| formula | symmetry | case | functional | remark | result |
|---|---|---|---|---|---|
| an O vacancy near the interface of monoclinic HfO2(001) on amorphous SiO2 | - | 6.0 Å into the amorphous SiO2 from interface 1, total charge 0, reaction: Si-Si + NH3 → Si-NH2 + H-Si | r2SCAN+rVV10 | one path at one site in one model; not checked against measurements | activation energy of the forward reaction 1.84 eV; energy of the transition state relative to the final state 2.22 eV; reaction energy -0.38 eV |
| monoclinic gallium(III) oxide | - | Ca incorporated on the Ga sublattice (Ca_Ga), charge 0, spin 1/2, on the Ga site with 6 O at a mean 2.00 Å, about C1 symmetry, nucleus: O with 3 Ga at 1.86 to 1.95 Å, 2.77 Å from the atom with the most spin | PBEsol on HSE06 geometries | - | ¹⁷O A_iso -4.65 MHz; uniaxial hyperfine constant b of the oxygen-17 nucleus (A∥ = a + 2b) -10.0 MHz; e²qQ/h for ¹⁷O 5.98 MHz; local spin population from Voronoi analysis 0.062 electrons |
| β-silicon carbide | - | Mg incorporated on the Si sublattice (Mg_Si), net spin moment: 1 μB for charge -1, 0 μB for charge -2 | hybrid DFT (HSE06) | - | transition level ε(-2/-1) measured from the VBM 1.26 eV; transition level ε(-2/-1) measured down from the CBM 0.97 eV |
| fluorinated m-HfO2(-111) at a coverage of 18.3 F atoms nm⁻² | - | surface F atom (bonded to Hf; 0.5 Å below the adsorbate-free surface's top heavy atom) beside intact adsorbed MeSH, surface coverage 0.76 nm⁻² | r2SCAN ΔSCF on r2SCAN+rVV10 geometries | its lab check passed, but had no case like this; the surface is metastable, as it has a lower form; a bond of the surface opens | F 1s BE (vs. E_vac of the adsorbate-free surface, one-point calibration to experiment) 691.16 eV |
| YF3 (bulk) | Pnma | etch reaction YF3(s) + 2 CH3OH(g) → YF(OCH3)2(g) + 2 HF(g) | RPBE//r2SCAN+rVV10 | only r2SCAN+rVV10 has a lab check's verdict | overall energy of reaction per atom etched 3.83 eV |
| Ge dangling bond with mixed back-bonding (two Si, one Ge) near SiO2-covered relaxed Si0.25Ge0.75(001) | - | 0.9 Å into the Si0.25Ge0.75 from interface 1, total charge 0, reaction: Ge-H → H in one of that atom's back bonds | RPBE | one path at one site in one model; the products have a lower arrangement; the same calculation in HSE06 missed its lab check | energy of the transition state relative to the final state 0.22 eV; reaction energy 1.22 eV |
| rutile (titanium dioxide) | - | Pd incorporated on the Ti sublattice (Pd_Ti), net spin moment: 1 μB for charge +1, 0 μB for charge 0 | hybrid DFT (HSE06) | the same atoms are lower as another defect; depends on the cell's size; from an extrapolated curve; such barriers missed their lab check, and real ones can be far lower | Marcus barrier for electron capture in charge state +1 1.01 eV |
| N on O's site in amorphous In-Zn oxide (In:Zn = 1:2) | - | at an O site originally bonded to Zn at 2.00 Å, In at 2.08 Å, Zn at 2.09 Å, In at 2.09 Å | HISS | a learned potential made the glass; not checked against measurements, and a related check on crystals missed; a single hole may be bound too weakly; one site in one model; may include the glass's own relaxation; includes a lasting rearrangement of the glass; a lower form of another sort isn't counted | effective correlation energy U -0.77 eV |
| Si (Fd-3m) with Mn on 1.56% of the Si sites (7.7×10²⁰ cm⁻³) | - | periodic array of neutral dopants, at the undoped r2SCAN lattice, site symmetry -43m, no spin-orbit coupling | DFT (r2SCAN) | not checked against measurements; the valence band edge is ill-defined | doping-induced shift of the lowest level of the split valence band edge (majority spin) -0.316 eV; majority-spin VB edge spectral weight in the lowest split component 58 %; doping-induced energy shift of the second-lowest VBM sublevel, majority spin 0.729 eV; share of the valence-band-edge spectral weight in its second-lowest split component (majority spin) 38 % |
| SiF2 adsorbate on Pt(111) | - | - | detailed balance with unit sticking on rev-vdW-DF2 | this method missed its lab check on binding energies | base-10 logarithm of the desorption rate constant in s⁻¹ at 200 °C -17.3; base-10 logarithm of the desorption rate constant in s⁻¹ at 300 °C -11.3; base-10 logarithm of the desorption rate constant in s⁻¹ at 400 °C -7.2 |
| (110)-oriented SrTiO3/SrZrO3 perovskite superlattice | - | 3 + 1 cation monolayers per repeat, unstressed cell, P21, pseudocubic axes (a ≤ b), single domain, 0 K, clamped (fixed strain) | DFT-LDA | the same calculation in r2SCAN+rVV10 missed its lab check; the cell is polar, so this may be a frozen ferroelectric's response; omits the quantum motion that keeps real SrTiO3 non-polar | average total (electronic + ionic) dielectric constant 83.7; static εr normal to the layers 82.4; εs along a 110; static permittivity εb 87.7; static εr along c 53.1 |
| K atom inserted into amorphous TiB2 | - | seeded in the largest open-volume sites and relaxed, site-averaged | PBEsol on r2SCAN geometries | not checked against measurements; a learned potential made the glass; the glass settled further at some sites; an estimate, as the glass settled further at some sites | insertion energy relative to bulk K 2.97 eV |